Calculated properties

compound  symmetry  case  theory  remark  net spin on the atom (in its Voronoi cell) [electrons]
diamond cubic Si  Fd-3m  Sn on Si's site next to interstitial H, charge 0, spin 1/2, about C3v symmetry, nucleus: H with 1 Si at 1.56 Å, part of the defect, 4.39 Å from the atom with the most spin  PBEsol on HSE06 geometries  this charge is never the stable one; sensitive to the k-mesh  0.037